| Compound | Space group | Case | Theory | Remark | Result |
|---|---|---|---|---|---|
| SiCl3(ads) → SiCl2(ads) + Cl(ads) on NiSi(010) (Ni/Si termination, b < a < c) | - | - | RPBE//rev-vdW-DF2 | - | activation energy from the adsorbed reactant 0.31 eV |
| clean (100) facet of the cubic polymorph of TaN (distorted structure) | - | O atom (in CHO2; bonded to C, and to Ta of the surface; one of 2 alike) of reacted HCOOH (split into CHO2 (on Ta) and H (on N)), coverage 0.65 × 10¹⁴ cm⁻² | PBEsol ΔSCF on r2SCAN+rVV10 geometries | not checked against measurements; the thin slab distorts; the surface is metastable, as it has a lower form; the slab is probably too thin, so it may be 0.4 eV off; other products may be lower | O 1s XPS chemical shift referenced to O bonded to C in the free HCOOH molecule after addition of the adsorbate-free surface's work function -2.88 eV |
| a-InGaZnO (In:Ga:Zn = 2:2:1) | - | O atom (neighbours Ga at 1.88 Å (which has 4 O), Ga at 1.90 Å (5 O), Zn at 2.03 Å (5 O); H at 2.10 Å; 2.1 Å from the defect) at interstitial H (charge 0; as H on metal; nearest metals Zn at 1.7 Å, Ga at 1.9 Å, In at 2.9 Å, Ga at 3.1 Å and In at 3.1 Å) | HSE06 on r2SCAN geometries | a learned potential made the glass; the structure isn't a minimum in HSE06; this form is never the stable one in HSE06 | ¹⁷O isotropic hyperfine coupling constant -52.0 MHz; smallest-magnitude principal value of the ¹⁷O hyperfine tensor -23.0 MHz; principal ¹⁷O hyperfine coupling constant of intermediate magnitude -25.0 MHz; ¹⁷O hyperfine tensor eigenvalue of greatest magnitude -109 MHz |
| ruthenium monosilicide (RuSi) | #221 | vacant ruthenium site (Va_Ru) | DFT (r2SCAN) | this method missed its lab check on diffusion in compounds | effective defect formation energy in the stoichiometric compound at 300 °C 0.46 eV |
| aqueous [Mn(HO2)(H2O)5]²⁺ | - | octahedral, quintet, ligand bound by 1 O, protonated at O; ligand, in any protonation state: peroxide | ωB97M-V/SMD//B3LYP-D4 with 12 explicit outer waters | spin-contaminated | net IAO charge on the outer-sphere waters 0.79 e |
| non-crystalline Ga-Zn oxide of metal composition Ga:Zn = 5:1 | - | O atom (bonded to 3 Ga; to 2 Ga without the defect; 3.59 Å from the defect) at an O vacancy holding one H (charge -1; as H on metal; the missing O was bonded to 3 Ga; nearest metals Ga at 1.6 Å, Ga at 1.8 Å, Ga at 2.1 Å, Ga at 3.4 Å and Ga at 3.4 Å) | DFT (r2SCAN) | such values missed their lab check; a learned potential made the glass; metals trap two of the electrons, and in HSE06 such forms are almost never as stable as charge +1 | C_Q(¹⁷O) 5.18 MHz; asymmetry ηQ of the quadrupole coupling tensor 0.65 |
| polar orthorhombic (Pca21) Hf0.5Zr0.5O2 with La on 6.25% of the cation sites and compensating vacancies on 1.56% of the O sites | - | (111) film at -3% biaxial strain, one quasi-random Hf15Zr15La2O63 cell, uniform polarization reversal through the tetragonal structure | r2SCAN+rVV10 | not checked against measurements; the tetragonal structure is distorted; the reversed state isn't stable | energy barrier to attain the tetragonal phase 12.9 meV per formula unit |
| gaseous MgClI | - | name: chloroiodomagnesium | B2GP-PLYP-D3(BJ)//ωB97X-D3(BJ) | not checked against measurements | adiabatic ionization energy 9.63 eV; E(neutral) − E(anion) with both at the neutral equilibrium geometry 0.48 eV; adiabatic electron affinity Eea 1.16 eV; vertical detachment energy of the anion 1.89 eV |
| aqueous [TeOF2(OH)3]⁻ | - | octahedral, singlet | ωB97M-V/SMD//B3LYP-D4 with no outer waters | - | HOMO energy level (E_HOMO) -10.774 eV; energy of the lowest unoccupied molecular orbital (which may be diffuse) -0.360 eV; ΔG_solv (implicit solvent) -297.3 kJ/mol; dipole moment about the center of mass 9.20 D |
| clean Cu2O(111) | - | reaction Cu* + CH3OH(g) → Cu(OCH3)* + H* (on O) at a top Cu atom (originally bonded to 1 O), simulation cell with a 1.24 nm² cross-section parallel to the surface | r2SCAN+rVV10 | not checked against measurements; its electronic state is in doubt | reaction energy of the ligand's uptake -0.73 eV |
| Rh | Fm-3m | free-standing 3.04 nm thick (100) film, 16 atomic layers, 300 K, current along [001] | DFT (r2SCAN) | not checked against measurements | width-normalized ballistic conductance 73.0 G₀/nm; ballistic Landauer conductance per cross-sectional area G/A 1.86 ×10¹⁵ S/m²; (G_bal/A)/(G_bal/A)_bulk 0.781; relative conductivity σ/σ_bulk (constant-τ approximation, same τ for both) 0.624 |
| bare (0001)-oriented Ru relative to (0001)-oriented β-Si3N4 with surface group densities of 6.0 nm⁻² for OH and 6.0 nm⁻² for NH | - | initial uptake of bis(ethylcyclopentadienyl)ruthenium after the inhibitor 3-hexyne (100 Pa; a layer with a one-molecule gap in each cell wherever it stays), precursor pressure at the surface 10 Pa | transition-state theory on rev-vdW-DF2//r2SCAN+rVV10 (no better than guessing on published processes) | this method missed its lab check on sticking probabilities; first steps on ideal surfaces, not a film's selectivity; the slab has a lower form; this approach missed its lab check on selectivity; uptake on Ru(0001) is rough | log₁₀ of the uptake selectivity ratio, Ru(0001) over hydroxylated Si3N4, at 150 °C 14.9; log₁₀ of the uptake selectivity ratio, Ru(0001) over hydroxylated Si3N4, at 250 °C 10.7; log₁₀ of the uptake selectivity ratio, Ru(0001) over hydroxylated Si3N4, at 350 °C 7.9 |
| amorphous Ti42C17N41 with one Ti atom replaced by Li | - | mean of the per-site values | DFT (r2SCAN) | a learned potential made the glass | QTAIM charge of Li 0.87 e; atoms-in-molecules (AIM) volume of Li 2.8 Å³; magnetic moment per Li atom 0.0 μB; distance from Li to its nearest neighbor 1.97 Å |
| a-InGaZnO (In:Ga:Zn = 1:1:2) | - | In atom (neighbours O at 2.09, 2.14, 2.14, 2.14, 2.27 and 2.59 Å; nearest metal In at 3.03 Å; 3.8 Å from the defect) at an O vacancy (charge +1; the missing O was bonded to 1 In, 1 Ga and 2 Zn; nearest metals Zn at 1.8 Å, Zn at 2.1 Å, In at 2.1 Å, Ga at 2.4 Å and Zn at 3.5 Å) | LAK on r2SCAN geometries | not checked against measurements; a learned potential made the glass; it may ionize in a larger cell; the isotropic part lacks core polarization; this form is never the stable one in HSE06 | A_iso(¹¹⁵In) 70.0 MHz; ¹¹⁵In hyperfine coupling tensor principal component (smallest in magnitude) 69.0 MHz; principal value of A(¹¹⁵In) with the second-largest magnitude 70.0 MHz; ¹¹⁵In HFCC (largest-magnitude principal component) 71.0 MHz |
| amorphous SiO2 with 4.1 OH/nm² | - | reaction Ru(dmbd)(CO)3 → Ru(dmbd)(CO)2* + CO (Ru(dmbd)(CO)3 = tricarbonyl(2,3-dimethylbutadiene)ruthenium) at a full inhibitor layer of bis(dimethylamino)dimethylsilane (bound by SiMe2(NMe2)2 + H* → SiC4H12N* + C2H7N; 2.1 per nm²), supercell area 1.45 nm², p_gas = 10 Pa | transition-state theory on ωB97M-V//r2SCAN+rVV10 | not checked against measurements; one patch of a glass that a learned potential made; the slab has a lower form; with estimated vibrations | common logarithm of the forward reaction rate coefficient (per second, from the adsorbed state) at 250 °C -7.2 |
| exit-channel complex of the gas-phase ZnCl2 + Al(C2H5)3 → Zn(C2H5)Cl + Al(C2H5)2Cl ligand exchange | - | multiplicity: singlet | ωB97X-D3(BJ) | - | S_rel (298 K, 1 bar, separated reactants as zero) -156.3 J/(mol K); chlorine–aluminum interatomic distance for the additional bond joining the reactants 2.30 Å; Mayer bond order for the additional inter-reactant Cl-Al bond 0.60; Hirshfeld charge of the first reactant fragment 0.15 e |
| bixbyite indium(III) oxide | - | nitrogen–hydrogen defect pair (N_O–H_i), charge 0, C1 symmetry, local vibrational mode: the 3rd highest of 4, a bend or wag of H across its bond to N | DFT (r2SCAN) | - | proportion of the vibrational mode's kinetic energy localised on the hydrogen of the defect 0.96; angle between ⟨110⟩ and the displacement of the defect H atom 4 degrees |
| cadmium–lanthanum neutral-atom pair in isolation | - | lowest state found, head-on (180° c.m. scattering), c.m. energies | scalar-relativistic r2SCAN | not checked against measurements | closest-approach distance at 300 eV 0.989 Å; closest-approach distance at 1000 eV 0.731 Å; closest-approach distance at 3000 eV 0.529 Å |
| reaction Sc(N(CH3)2)3* → Sc(N(CH3)2)2* + N(CH3)2* on Al/Sc-terminated Al3Sc(111) | - | - | rev-vdW-DF2 | - | Sc-N separation at the saddle point for the dissociating bond 3.93 Å; transition-state imaginary-mode wavenumber with immobile slab atoms, sign dropped 49 cm^-1; net atomic Bader charges summed over the adsorbate in the transition state -0.50 e; ZPE difference between transition state and initial state -0.04 eV |
| InGaZnO4 in a low-density amorphous state at 5.53 g/cm³ | - | O atom (bonded to 2 In, 1 Ga and 1 Zn; 3.59 Å from the defect) at an O vacancy (charge +2; the missing O was bonded to 2 In and 1 Zn; nearest metals Zn at 2.8 Å, In at 2.9 Å, Zn at 3.2 Å, In at 3.3 Å and Ga at 3.6 Å) | HSE06 on r2SCAN geometries | such values missed their lab check; a learned potential made the glass | C_Q(¹⁷O) -2.66 MHz |
| the gas-phase dissociation SiH3(tBu) → SiH3 + tBu | - | - | r2SCAN-D4//ωB97X-D3(BJ) | not checked against measurements | bond strength (BDE, 0 K) 2.94 eV |
| boron–rubidium neutral-atom pair in isolation | - | lowest state identified, spin-unrestricted SCF | scalar-relativistic Hartree-Fock | unlike r2SCAN's | net number of unpaired spins at a separation of 0.3 Å 4 |
| anatase titania | #141 | ruthenium at an interstitial site (Ru_i) | r2SCAN with HSE06 band edges | a lower state may be missing; an unsure finite-size correction; the guest may have taken a host atom's site; such peaks were too low in GaN | luminescence peak if a centre of charge +5 captures an electron radiatively 1.19 eV |
| bare C54-phase TiSi2(001) | - | surface Ti atom (bonded to 8 Si, and to Cl of the adsorbate; 0.1 Å above the adsorbate-free surface's top heavy atom) beside intact adsorbed AlMe2Cl, coverage 0.64 × 10¹⁴ cm⁻² | RPBE ΔSCF on r2SCAN+rVV10 geometries | its lab check passed, but had no case like this; the thin slab distorts; the surface is metastable, as it has a lower form; at best metastable, as a reacted form is lower | binding energy offset of the titanium 2p3/2 photoemission peak from the substrate's own peak 0.68 eV |